DFT (LDA) gives ordered Ge1.5Si1.5N4 (Imm2, #44) a calculated band-gap energy of 1.97 eV.

DFT-PBEsol gives ordered InP0.2As0.8 (R3m, #160) (+1.12% shear strain between [11-20] and [1-100]) a calculated band-gap energy of 0.00 eV.